With r2SCAN+rVV10, we obtain for Hg3HfTe2Cl6 [P21/c] a density ρ of 5.97 g/cm³, a formation energy ΔEcp relative to the most competing phases of -47 meV atom⁻¹ and an atomisation energy per atom of 3.09 eV atom⁻¹.
Calculations on NdAl₂Ge₂ [P3̄m1] with vdW-DF-cx (remark: 4f moments left out) yield a net magnetic moment μ of 0.00 μB/atom.
Calculations on the SrLaFeRuO₆(100) surface [Pc] with DFT (r2SCAN) (remark: may be polar) yield a surface energy of 1.39 J/m^2.
With harmonic phonons in HSE06 (as a correction to r2SCAN's, with PBEsol+U's Born charges), we obtain for Sr2MnWO6 [P21/c] (element: O) an rms vibrational amplitude of oxygen along a single axis at 0 K with the HSE06 hybrid functional of 0.0598 angstrom and an rms vibrational amplitude of oxygen along a single axis at 298 K with the HSE06 hybrid functional of 0.094 angstrom.
Calculations on Ta₃O₈ [Pmma] with DFT (r2SCAN) yield a density ρ of 7.54 g/cm³, a formation energy ΔEcp relative to the most competing phases of 91 meV atom⁻¹, an atomisation energy per atom of 7.10 eV atom⁻¹ and a density of states at the Fermi level of 0.24 per eV per atom.
With r2SCAN+rVV10, we obtain for PdCd [P4/mmm] an a-axis plasma frequency of 6.35 eV, a plasma frequency along the b axis of 6.35 eV, an intraband plasma frequency for c-axis polarisation of 8.69 eV and a ħω_p (largest principal component) of 8.69 eV.
With r2SCAN+rVV10, we obtain for BaSnSb₂ [P2₁/m] a net magnetic moment μ of 0.00 μB/atom.
Calculations on Mg2NbN3 [P21/c] with DFT (r2SCAN) yield a density ρ of 4.83 g/cm³ and an atomisation energy per atom of 5.27 eV atom⁻¹.
With DFT (r2SCAN), we obtain for the (011) surface of ZrTi3N [Cmcm] a surface energy of 1.92 J/m^2.
With DFT (r2SCAN), we obtain for Ba2Ag3In [Cm] a bandwidth of hyperbolic dispersion of 0.00 eV, a C* (CIE L*C*h) of 7, a CIELAB lightness of 81, a CIE a* of -1, a b* component in CIE L*a*b* color space of 7 and a lowest of the three principal plasma energies of 1.90 eV.
Calculations on the SmNiSb₂(101) surface [P4/nmm] (spin polarisation off) with DFT (r2SCAN) yield a WF of 4.49 eV.
Calculations on CdS₂O₃·2H₂O [P2₁/c] with r2SCAN+D4 yield a K0 of 32 GPa.
With r2SCAN+rVV10, we obtain for BaPt [P6₃/mmc] a net magnetic moment μ of 0.00 μB/atom.
Calculations on In₃Sb₂Te [Immm] with r2SCAN+rVV10 yield a formation energy of -0.19 eV atom⁻¹.
With DFT (r2SCAN), we obtain for Li₂Pd₂Ge [Immm] (spin polarisation off) a formation energy of -0.41 eV atom⁻¹.
With DFT (r2SCAN), we obtain for Co₂ZnSi [Fm3̄m] a G of 100 GPa and an elastic modulus (E) of 260 GPa.